First-principles data

r2SCAN predicts that Ba2AgRuO6 in No. 59 has an Ag-4d N(EF) per eV per Ag atom of 0.33, a Ba-5d N(EF) per eV per Ba atom of 0.040, a Ru-4d N(EF) per eV per Ru atom of 0.93 and an O-2p N(EF) per eV per O atom of 0.27. r2SCAN predicts that La2Ni4BiAs3 in No. 115 has a La-5d N(EF) per eV per La atom of 0.38, a La-4f N(EF) per eV per La atom of 0.079, a Ni-3d N(EF) per eV per Ni atom of 0.59, a Bi-6s N(EF) per eV per Bi atom of 0.024, a Bi-6p N(EF) per eV per Bi atom of 0.25 and an As-4s N(EF) per eV per As atom of 0.027. r2SCAN predicts that Zr2TiPt in No. 123 has a Zr-4d N(EF) per eV per Zr atom of 0.88, a Ti-3d N(EF) per eV per Ti atom of 0.63 and a Pt-5d N(EF) per eV per Pt atom of 0.25. r2SCAN gives Ca7In3O2 in No. 65 a Ca-3d N(EF) per eV per Ca atom of 0.26, an In-5s N(EF) per eV per In atom of 0.009, an In-5p N(EF) per eV per In atom of 0.50 and an O-2p N(EF) per eV per O atom of 0.005. r2SCAN predicts that Zr6Ge2Si in No. 189 has a Zr-4d N(EF) per eV per Zr atom of 0.62, a Ge-4s N(EF) per eV per Ge atom of 0.006, a Ge-4p N(EF) per eV per Ge atom of 0.15 and a Si-3p N(EF) per eV per Si atom of 0.050. r2SCAN predicts that Sc4Co4Ga in C2/m has a Sc-3d N(EF) per eV per Sc atom of 0.58, a Co-3d N(EF) per eV per Co atom of 0.55, a Ga-4s N(EF) per eV per Ga atom of 0.025 and a Ga-4p N(EF) per eV per Ga atom of 0.51. r2SCAN gives Y2Zn16In in No. 160 an Y-4d N(EF) per eV per Y atom of 0.53, a Zn-3d N(EF) per eV per Zn atom of 0.005, an In-5s N(EF) per eV per In atom of 0.022 and an In-5p N(EF) per eV per In atom of 0.19. r2SCAN gives Sc5Ge2Bi2 in No. 64 a Sc-3d N(EF) per eV per Sc atom of 1.09, a Ge-4s N(EF) per eV per Ge atom of 0.004, a Ge-4p N(EF) per eV per Ge atom of 0.047, a Bi-6s N(EF) per eV per Bi atom of 0.004 and a Bi-6p N(EF) per eV per Bi atom of 0.055. r2SCAN predicts that Mg8In3Sn2 in Cmmm has an In-5s N(EF) per eV per In atom of 0.11, an In-5p N(EF) per eV per In atom of 0.55, a Sn-5s N(EF) per eV per Sn atom of 0.020 and a Sn-5p N(EF) per eV per Sn atom of 0.27. r2SCAN gives Nb2VFe3 in No. 166 a Nb-4d N(EF) per eV per Nb atom of 0.67, a V-3d N(EF) per eV per V atom of 0.60 and a Fe-3d N(EF) per eV per Fe atom of 0.44. r2SCAN gives MnPt2Sn4 in No. 166 a Mn-3d N(EF) per eV per Mn atom of 0.19, a Pt-5d N(EF) per eV per Pt atom of 0.11, a Sn-5s N(EF) per eV per Sn atom of 0.043 and a Sn-5p N(EF) per eV per Sn atom of 0.22. r2SCAN predicts that Ag3As in No. 221 has an Ag-4d N(EF) per eV per Ag atom of 0.062, an As-4s N(EF) per eV per As atom of 0.025 and an As-4p N(EF) per eV per As atom of 0.67.